methyl-terminated amorphous SiO$_{2}$ with residual OH (2.8 Si-CH$_{3}$ and 1.4 OH per nm²), a model of SiOCH, triethylaluminium adsorbed, 1.45 nm² supercell by transition-state theory on optB88-vdW//r2SCAN+rVV10 (remark: not checked against measurements; one patch of a glass that a learned potential made; the slab may have a lower form) => Arrhenius activation energy E$_{a}$,des for desorption of the intact molecule, T = 250 °C 1.10 eV, decadic logarithm of the molecular desorption rate constant in s⁻¹ at 150 °C 6.1, decadic logarithm of the molecular desorption rate constant in s⁻¹ at 250 °C 8.6, decadic logarithm of the molecular desorption rate constant in s⁻¹ at 350 °C 10.3, decadic logarithm of the molecular desorption rate constant in s⁻¹ at 450 °C 11.5
a-Si$_{3}$N$_{4}$ with 4.3 NH$_{2}$/nm² and 4.3 NH/nm², HfCl4 adsorbed on a full inhibitor layer of benzoic acid (bound by PhCOOH + NH2* → C7H5O2* + NH3; 4.3 per nm²), less one molecule per cell,, 1.16 nm² supercell by transition-state theory on optB88-vdW//r2SCAN+rVV10 (remark: not checked against measurements; one patch of a glass that a learned potential made; the slab has a lower form; with estimated vibrations) => Arrhenius activation energy E$_{a}$,des for desorption of the intact molecule, T = 250 °C 0.65 eV, decadic logarithm of the molecular desorption rate constant in s⁻¹ at 150 °C 8.8, decadic logarithm of the molecular desorption rate constant in s⁻¹ at 250 °C 10.3, decadic logarithm of the molecular desorption rate constant in s⁻¹ at 350 °C 11.2
bare Cu(111) surface, (cyclopentadienyl)tris(dimethylamido)hafnium adsorbed on a full inhibitor layer of 3-hexyne (bound by hexyne → C6H9* + ½ H2; 2.7 per nm²), less one molecule per cell,, 1.48 nm² supercell by transition-state theory on rev-vdW-DF2//r2SCAN+rVV10 (remark: not checked against measurements; with estimated vibrations) => Arrhenius activation energy E$_{a}$,des for desorption of the intact molecule, T = 250 °C 0.73 eV, decadic logarithm of the molecular desorption rate constant in s⁻¹ at 150 °C 10.4, decadic logarithm of the molecular desorption rate constant in s⁻¹ at 250 °C 12.1
bare W(110) surface, bis(cyclopentadienyl)dihydridomolybdenum adsorbed on a full inhibitor layer of bis(dimethylamino)dimethylsilane (bound by SiMe2(NMe2)2 → SiC4H12N* + C2H6N*; 1.3 per nm²), less one molecule per cell,, 1.48 nm² supercell by transition-state theory on r2SCAN+rVV10 (remark: not checked against measurements; with estimated vibrations) => Arrhenius activation energy E$_{a}$,des for desorption of the intact molecule, T = 250 °C 4.80 eV, log10 of the prefactor of molecular desorption in s⁻¹ at 250 °C 17.9, decadic logarithm of the molecular desorption rate constant in s⁻¹ at 150 °C -39.3, decadic logarithm of the molecular desorption rate constant in s⁻¹ at 250 °C -28.3, decadic logarithm of the molecular desorption rate constant in s⁻¹ at 350 °C -20.9
bare Ru(0001) surface, AlCl3 adsorbed on a full inhibitor layer of butanethiol (bound by BuSH → C4H9S* + ½ H2; 5.7 per nm²), 1.57 nm² supercell by transition-state theory on r2SCAN+rVV10 (remark: not checked against measurements; with estimated vibrations) => Arrhenius activation energy E$_{a}$,des for desorption of the intact molecule, T = 250 °C 0.45 eV, log10 of the prefactor of molecular desorption in s⁻¹ at 250 °C 17.1, decadic logarithm of the molecular desorption rate constant in s⁻¹ at 150 °C 11.7, decadic logarithm of the molecular desorption rate constant in s⁻¹ at 250 °C 12.7
amorphous Al$_{2}$O$_{3}$ with 7.2×10¹⁴ OH/cm², Mo(CO)6 adsorbed on a full inhibitor layer of methanethiol (bound by MeSH + OH* → CH3S* + H2O; 4.5 per nm²), less one molecule per cell,, 1.11 nm² supercell by transition-state theory on r2SCAN+rVV10 (remark: not checked against measurements; one patch of a glass that a learned potential made; the slab has a lower form; with estimated vibrations) => Arrhenius activation energy E$_{a}$,des for desorption of the intact molecule, T = 250 °C 0.60 eV, log10 of the prefactor of molecular desorption in s⁻¹ at 250 °C 16.4, decadic logarithm of the molecular desorption rate constant in s⁻¹ at 150 °C 9.3, decadic logarithm of the molecular desorption rate constant in s⁻¹ at 250 °C 10.6, decadic logarithm of the molecular desorption rate constant in s⁻¹ at 350 °C 11.6
clean TiN(100) surface, MoCl5 adsorbed on a full inhibitor layer of pivalic acid (bound by tBuCOOH → C5H9O2* + ½ H2; 3.9 per nm²), less one molecule per cell,, 1.78 nm² supercell by transition-state theory on r2SCAN+rVV10 (remark: not checked against measurements; each molecule is taken to wait as the bound ion; the adsorbed precursor is ionized, so this holds only at about one per cell; with estimated vibrations) => Arrhenius activation energy E$_{a}$,des for desorption of the intact molecule, T = 400 °C 1.61 eV, log10 of the prefactor of molecular desorption in s⁻¹ at 400 °C 16.8, decadic logarithm of the molecular desorption rate constant in s⁻¹ at 250 °C 1.3, decadic logarithm of the molecular desorption rate constant in s⁻¹ at 400 °C 4.8, decadic logarithm of the molecular desorption rate constant in s⁻¹ at 550 °C 6.9
amorphous HfO$_{2}$ with 6.7×10¹⁴ OH/cm², MoF6 adsorbed, 1.19 nm² supercell by transition-state theory on rev-vdW-DF2//r2SCAN+rVV10 (remark: not checked against measurements; includes a rearrangement of the surface; one patch of a glass that a learned potential made) => Arrhenius activation energy E$_{a}$,des for desorption of the intact molecule, T = 250 °C 1.96 eV, decadic logarithm of the molecular desorption rate constant in s⁻¹ at 150 °C -5.9, decadic logarithm of the molecular desorption rate constant in s⁻¹ at 250 °C -1.4, decadic logarithm of the molecular desorption rate constant in s⁻¹ at 350 °C 1.6, decadic logarithm of the molecular desorption rate constant in s⁻¹ at 450 °C 3.8